DFT results

formula & case & theory & remark & initial-state Zn 1s binding energy relative to the average for zinc in the defect-free film [eV] & defect-induced initial-state shift in the Zn 1s binding energy of the same atom [eV] \\
\hline
amorphous In-Zn oxide (In:Zn = 1:3) & Zn atom (bonded to 4 O; 3.87 Å from the defect) at an O vacancy (charge 0; the missing O was bonded to 1 In and 3 Zn; nearest metals In at 1.7 Å, Zn at 1.8 Å, Zn at 2.1 Å, Zn at 2.5 Å and In at 3.3 Å) & DFT (r2SCAN) & not checked against measurements; a learned potential made the glass; it may ionize in a larger cell; with the core hole its sign may differ & 0.54 & -0.20 \\
amorphous indium-zinc oxide (1:5 In:Zn) & Zn atom (bonded to 4 O; 3.45 Å from the defect) at an O vacancy holding two H (charge +2; as one H on metal and a hydroxyl; the missing O was bonded to 4 Zn; nearest metals Zn at 1.9 Å, Zn at 2.0 Å, Zn at 2.2 Å, Zn at 2.4 Å and Zn at 2.7 Å) & DFT (r2SCAN) & not checked against measurements; a learned potential made the glass; without the cell's charged background, about 0.2 eV higher per unit of positive charge; with the core hole its sign may differ & -0.11 & -0.01 \\